First-principles data

* MgHfCo4 (#216): DFT-r2SCAN plasma frequency ωp 4.01 eV, rms Fermi velocity ⟨v_F²⟩^(1/2) 2.58 ×10⁵ m/s, product of electrical resistivity ρ and carrier mean free path λ 9.30 ×10⁻¹⁶ Ω m², spin polarization P of the electric current 27 %
* RhZnGa (#12): DFT-r2SCAN plasma frequency ωp 5.27 eV, rms Fermi velocity ⟨v_F²⟩^(1/2) 6.79 ×10⁵ m/s, product of electrical resistivity ρ and carrier mean free path λ 12.5 ×10⁻¹⁶ Ω m², minimum plasma frequency 4.43 eV, plasma frequency along the direction where it is highest 5.75 eV, ρλ product along the best axis 10.2 ×10⁻¹⁶ Ω m²
* Ba2MgAu4Ge3 (#115): DFT-r2SCAN plasma frequency ωp 3.95 eV, rms Fermi velocity ⟨v_F²⟩^(1/2) 5.89 ×10⁵ m/s, product of electrical resistivity ρ and carrier mean free path λ 20.1 ×10⁻¹⁶ Ω m², minimum plasma frequency 3.20 eV, plasma frequency along the direction where it is highest 4.28 eV, ρλ product along the best axis 17.4 ×10⁻¹⁶ Ω m²
* SrAu2Zn9 (#141): DFT-r2SCAN plasma frequency ωp 3.98 eV, rms Fermi velocity ⟨v_F²⟩^(1/2) 5.86 ×10⁵ m/s, product of electrical resistivity ρ and carrier mean free path λ 20.2 ×10⁻¹⁶ Ω m², minimum plasma frequency 3.21 eV, plasma frequency along the direction where it is highest 4.32 eV, ρλ product along the best axis 17.7 ×10⁻¹⁶ Ω m²
* Fe6IrPt5 (#71): DFT-r2SCAN plasma frequency ωp 3.37 eV, rms Fermi velocity ⟨v_F²⟩^(1/2) 4.10 ×10⁵ m/s, product of electrical resistivity ρ and carrier mean free path λ 18.9 ×10⁻¹⁶ Ω m², minimum plasma frequency 2.68 eV, plasma frequency along the direction where it is highest 4.37 eV, ρλ product along the best axis 11.2 ×10⁻¹⁶ Ω m²
* Mn4Ni15Ga (#123): DFT-r2SCAN plasma frequency ωp 4.60 eV, rms Fermi velocity ⟨v_F²⟩^(1/2) 4.35 ×10⁵ m/s, product of electrical resistivity ρ and carrier mean free path λ 12.0 ×10⁻¹⁶ Ω m², minimum plasma frequency 4.21 eV, plasma frequency along the direction where it is highest 4.78 eV, ρλ product along the best axis 10.7 ×10⁻¹⁶ Ω m²
* ScZr2Zn2 (#63): DFT-r2SCAN plasma frequency ωp 2.46 eV, rms Fermi velocity ⟨v_F²⟩^(1/2) 2.61 ×10⁵ m/s, product of electrical resistivity ρ and carrier mean free path λ 23.1 ×10⁻¹⁶ Ω m², minimum plasma frequency 1.62 eV, plasma frequency along the direction where it is highest 3.16 eV, ρλ product along the best axis 14.7 ×10⁻¹⁶ Ω m²
* ThNiAs (#109): DFT-r2SCAN plasma frequency ωp 2.72 eV, rms Fermi velocity ⟨v_F²⟩^(1/2) 2.85 ×10⁵ m/s, product of electrical resistivity ρ and carrier mean free path λ 20.1 ×10⁻¹⁶ Ω m², minimum plasma frequency 2.01 eV, plasma frequency along the direction where it is highest 3.01 eV, ρλ product along the best axis 16.5 ×10⁻¹⁶ Ω m²
* UZrRh6 (#123): DFT-r2SCAN plasma frequency ωp 4.61 eV, rms Fermi velocity ⟨v_F²⟩^(1/2) 4.45 ×10⁵ m/s, product of electrical resistivity ρ and carrier mean free path λ 10.7 ×10⁻¹⁶ Ω m², minimum plasma frequency 4.36 eV, plasma frequency along the direction where it is highest 4.73 eV, ρλ product along the best axis 10.3 ×10⁻¹⁶ Ω m²
* V5Fe4Co (#123): DFT-r2SCAN plasma frequency ωp 3.81 eV, rms Fermi velocity ⟨v_F²⟩^(1/2) 2.84 ×10⁵ m/s, product of electrical resistivity ρ and carrier mean free path λ 10.5 ×10⁻¹⁶ Ω m², minimum plasma frequency 2.76 eV, plasma frequency along the direction where it is highest 4.23 eV, ρλ product along the best axis 8.66 ×10⁻¹⁶ Ω m²
* Ti3Rh4Au (#123): DFT-r2SCAN plasma frequency ωp 2.86 eV, rms Fermi velocity ⟨v_F²⟩^(1/2) 2.98 ×10⁵ m/s, product of electrical resistivity ρ and carrier mean free path λ 20.3 ×10⁻¹⁶ Ω m², minimum plasma frequency 2.09 eV, plasma frequency along the direction where it is highest 3.99 eV, ρλ product along the best axis 10.6 ×10⁻¹⁶ Ω m²
* CsSrMn2Br8 (#147): r2SCAN+U+rVV10 plasma frequency ωp 0.71 eV, rms Fermi velocity ⟨v_F²⟩^(1/2) 0.89 ×10⁵ m/s, product of electrical resistivity ρ and carrier mean free path λ 95.9 ×10⁻¹⁶ Ω m², minimum plasma frequency 0.47 eV, plasma frequency along the direction where it is highest 0.80 eV, ρλ product along the best axis 75.3 ×10⁻¹⁶ Ω m²
* skutterudite EuRu4Sb12: DFT-r2SCAN plasma frequency ωp 1.66 eV, rms Fermi velocity ⟨v_F²⟩^(1/2) 2.12 ×10⁵ m/s, product of electrical resistivity ρ and carrier mean free path λ 44.1 ×10⁻¹⁶ Ω m², spin polarization P of the electric current 0.0 %
* SrCa5 (#38): DFT-r2SCAN plasma frequency ωp 1.44 eV, rms Fermi velocity ⟨v_F²⟩^(1/2) 2.84 ×10⁵ m/s, product of electrical resistivity ρ and carrier mean free path λ 74.2 ×10⁻¹⁶ Ω m², minimum plasma frequency 1.26 eV, plasma frequency along the direction where it is highest 1.68 eV, ρλ product along the best axis 55.8 ×10⁻¹⁶ Ω m²
* ScRhAgIn (F-43m): DFT-r2SCAN plasma frequency ωp 5.41 eV, rms Fermi velocity ⟨v_F²⟩^(1/2) 6.01 ×10⁵ m/s, product of electrical resistivity ρ and carrier mean free path λ 10.3 ×10⁻¹⁶ Ω m²
* La6Bi3Sb2Se (#12): r2SCAN+rVV10 plasma frequency ωp 2.57 eV, rms Fermi velocity ⟨v_F²⟩^(1/2) 6.14 ×10⁵ m/s, product of electrical resistivity ρ and carrier mean free path λ 46.8 ×10⁻¹⁶ Ω m², minimum plasma frequency 2.27 eV, plasma frequency along the direction where it is highest 2.79 eV, ρλ product along the best axis 40.7 ×10⁻¹⁶ Ω m²
* Y2RuAl4Ge2 (#139): DFT-r2SCAN plasma frequency ωp 3.35 eV, rms Fermi velocity ⟨v_F²⟩^(1/2) 4.76 ×10⁵ m/s, product of electrical resistivity ρ and carrier mean free path λ 21.6 ×10⁻¹⁶ Ω m², minimum plasma frequency 2.75 eV, plasma frequency along the direction where it is highest 3.61 eV, ρλ product along the best axis 18.7 ×10⁻¹⁶ Ω m²
* Zr4Co4Si7 (I4/mmm): DFT-r2SCAN plasma frequency ωp 2.09 eV, rms Fermi velocity ⟨v_F²⟩^(1/2) 2.44 ×10⁵ m/s, product of electrical resistivity ρ and carrier mean free path λ 31.0 ×10⁻¹⁶ Ω m², minimum plasma frequency 1.67 eV, plasma frequency along the direction where it is highest 2.74 eV, ρλ product along the best axis 19.4 ×10⁻¹⁶ Ω m²
* Dy2Tl (Pmmn): DFT-r2SCAN plasma frequency ωp 1.95 eV, rms Fermi velocity ⟨v_F²⟩^(1/2) 3.01 ×10⁵ m/s, product of electrical resistivity ρ and carrier mean free path λ 41.5 ×10⁻¹⁶ Ω m², minimum plasma frequency 1.83 eV, plasma frequency along the direction where it is highest 2.03 eV, ρλ product along the best axis 38.8 ×10⁻¹⁶ Ω m²
* YCoNiB2 (#119): DFT-r2SCAN plasma frequency ωp 4.51 eV, rms Fermi velocity ⟨v_F²⟩^(1/2) 4.60 ×10⁵ m/s, product of electrical resistivity ρ and carrier mean free path λ 12.5 ×10⁻¹⁶ Ω m², minimum plasma frequency 4.19 eV, plasma frequency along the direction where it is highest 5.09 eV, ρλ product along the best axis 11.0 ×10⁻¹⁶ Ω m²
* La8Al2Ge (#12): DFT-r2SCAN plasma frequency ωp 2.15 eV, rms Fermi velocity ⟨v_F²⟩^(1/2) 2.61 ×10⁵ m/s, product of electrical resistivity ρ and carrier mean free path λ 29.8 ×10⁻¹⁶ Ω m², minimum plasma frequency 1.75 eV, plasma frequency along the direction where it is highest 2.63 eV, ρλ product along the best axis 21.6 ×10⁻¹⁶ Ω m²
* Sc3Pd4Ga (#123): DFT-r2SCAN plasma frequency ωp 5.08 eV, rms Fermi velocity ⟨v_F²⟩^(1/2) 5.56 ×10⁵ m/s, product of electrical resistivity ρ and carrier mean free path λ 11.0 ×10⁻¹⁶ Ω m², minimum plasma frequency 4.85 eV, plasma frequency along the direction where it is highest 5.53 eV, ρλ product along the best axis 8.85 ×10⁻¹⁶ Ω m²
* ordered IrGe0.5Si0.5 (#31): DFT-r2SCAN plasma frequency ωp 4.72 eV, rms Fermi velocity ⟨v_F²⟩^(1/2) 5.10 ×10⁵ m/s, product of electrical resistivity ρ and carrier mean free path λ 12.4 ×10⁻¹⁶ Ω m², minimum plasma frequency 2.89 eV, plasma frequency along the direction where it is highest 6.45 eV, ρλ product along the best axis 7.51 ×10⁻¹⁶ Ω m²
* Zr4CN (I41md): DFT-r2SCAN plasma frequency ωp 3.32 eV, rms Fermi velocity ⟨v_F²⟩^(1/2) 3.33 ×10⁵ m/s, product of electrical resistivity ρ and carrier mean free path λ 16.5 ×10⁻¹⁶ Ω m², minimum plasma frequency 3.23 eV, plasma frequency along the direction where it is highest 3.48 eV, ρλ product along the best axis 14.8 ×10⁻¹⁶ Ω m²